Calculated properties

Nb2GaC MAX phase in P63/mmc | DFT-r2SCAN | volume: 14.5 Å³/atom